Calculated properties

YVCu2Te4 (P2/m, #10) by AM05 (remark: doubtful: it includes the strain energy of another functional's geometry) => ΔH_f -0.43 eV/atom
Ni4LiSb (C2/m) by HSE06 hybrid DFT => ΔH_f -0.12 eV/atom
In4Al2N5Sb (P3m1, #156) by r²SCAN+SOC => ΔH_f -0.23 eV/atom
B5Bi2As2Sb (R3m, #160) by MACE-MPA-0 (machine-learned potential) => ΔH_f 0.47 eV/atom